Computed values

BeNa₂SiTe₄ in I-42m, tetragonal by r2SCAN+rVV10 -> mass per unit volume 4.61 g/cm³, E_coh per atom 3.19 eV atom⁻¹
scheelite lanthanum niobate by r²SCAN -> mass per unit volume 5.78 g/cm³, E_coh per atom 7.05 eV atom⁻¹ [expt.: LaNbO4 (monoclinic, C2/c): density = 5.906 g/cm³ (powder, X-ray density, XRD unit cell)]
N₃Sc₂Ti in Immm, orthorhombic by r²SCAN -> mass per unit volume 4.68 g/cm³, energy relative to the most stable decomposition products 12 meV per atom, E_coh per atom 6.61 eV atom⁻¹, DOS at EF 0.24 per eV per atom
CsHgO₂Pd₃ in R-3m, rhombohedral by r²SCAN -> mass per unit volume 6.57 g/cm³, energy relative to the most stable decomposition products 122 meV per atom, E_coh per atom 3.29 eV atom⁻¹, DOS at EF 0.28 per eV per atom
RhSe₂Tl in R-3m, rhombohedral by r2SCAN+rVV10 -> mass per unit volume 8.65 g/cm³, energy relative to the most stable decomposition products 32 meV per atom, E_coh per atom 3.86 eV atom⁻¹, DOS at EF 0.31 per eV per atom
H₃Pd₂Sr in Immm, orthorhombic by r²SCAN -> mass per unit volume 7.09 g/cm³, E_coh per atom 3.30 eV atom⁻¹, DOS at EF 0.123 per eV per atom
O₁₀P₂TiW in P4/n, tetragonal by r2SCAN+rVV10 -> mass per unit volume 4.79 g/cm³, energy relative to the most stable decomposition products 8 meV per atom, E_coh per atom 6.10 eV atom⁻¹
B₇Nb₄ in P-6m2, hexagonal by r²SCAN -> mass per unit volume 6.85 g/cm³, energy relative to the most stable decomposition products 25 meV per atom, E_coh per atom 7.04 eV atom⁻¹, DOS at EF 0.21 per eV per atom
CrRh₂Ti in Fm-3m, cubic by r²SCAN -> mass per unit volume 8.84 g/cm³, energy relative to the most stable decomposition products 81 meV per atom, E_coh per atom 5.27 eV atom⁻¹, DOS at EF 0.48 per eV per atom
Bi₃Cs₂Pd₃ in P-6m2, hexagonal by PBEsol -> mass per unit volume 7.50 g/cm³, DOS at EF 0.48 per eV per atom
Li₃O₂PS₂ in P2₁/c, monoclinic by r²SCAN -> mass per unit volume 2.20 g/cm³, energy relative to the most stable decomposition products 17 meV per atom, E_coh per atom 4.28 eV atom⁻¹
MgO₄Pb₃ in P6₃/m, hexagonal by r²SCAN -> mass per unit volume 6.88 g/cm³, E_coh per atom 4.33 eV atom⁻¹
BiCd₂O₆V in Cmc2₁, orthorhombic by r²SCAN -> mass per unit volume 6.87 g/cm³, energy relative to the most stable decomposition products -5 meV per atom, E_coh per atom 4.40 eV atom⁻¹
AuGe₄K₃ in Pmmn, orthorhombic by r²SCAN -> mass per unit volume 4.13 g/cm³, energy relative to the most stable decomposition products -53 meV per atom, E_coh per atom 3.00 eV atom⁻¹
CuScAlO4 in Cm by r²SCAN -> mass per unit volume 4.44 g/cm³, energy relative to the most stable decomposition products 111 meV per atom, E_coh per atom 5.93 eV atom⁻¹, DOS at EF 0.18 per eV per atom
BMgRh₃Si in P-62m, hexagonal by r²SCAN -> mass per unit volume 8.23 g/cm³, energy relative to the most stable decomposition products 57 meV per atom, E_coh per atom 5.53 eV atom⁻¹, DOS at EF 0.18 per eV per atom
OsSbTcTi in P4/nmm, tetragonal by r2SCAN+rVV10 -> mass per unit volume 12.32 g/cm³, energy relative to the most stable decomposition products 77 meV per atom, E_coh per atom 6.05 eV atom⁻¹, DOS at EF 0.03 per eV per atom
Ge₁₂Pt₄Yb in Im-3, cubic by r²SCAN -> mass per unit volume 9.39 g/cm³, E_coh per atom 4.53 eV atom⁻¹, DOS at EF 0.504 per eV per atom
Br₂Cd₂O in P3m1, trigonal by r2SCAN+rVV10 -> mass per unit volume 5.77 g/cm³, energy relative to the most stable decomposition products 182 meV per atom, E_coh per atom 2.67 eV atom⁻¹
I₂SeSn₂ in R-3m, rhombohedral by rev-vdW-DF2 -> mass per unit volume 5.41 g/cm³, energy relative to the most stable decomposition products 13 meV per atom
WO₂Cl₂ (tungsten(VI) dichloride dioxide) in Pmc2₁, orthorhombic by r2SCAN+rVV10 -> mass per unit volume 4.05 g/cm³, E_coh per atom 5.14 eV atom⁻¹ [expt.: WO2Cl2 (Immm): density = 4.586 g/cm³]
CaLuNi₂P₂ in P6₃/mmc, hexagonal by r²SCAN -> mass per unit volume 6.48 g/cm³, energy relative to the most stable decomposition products -9 meV per atom, E_coh per atom 4.92 eV atom⁻¹, DOS at EF 0.32 per eV per atom
BaBr₅ClGa₂ in P2₁2₁2₁, orthorhombic by r2SCAN+rVV10 -> mass per unit volume 4.32 g/cm³, energy relative to the most stable decomposition products -3 meV per atom, E_coh per atom 3.40 eV atom⁻¹
BiS₃Sb in P2₁/m, monoclinic by r²SCAN -> mass per unit volume 5.43 g/cm³, energy relative to the most stable decomposition products 19 meV per atom, E_coh per atom 3.08 eV atom⁻¹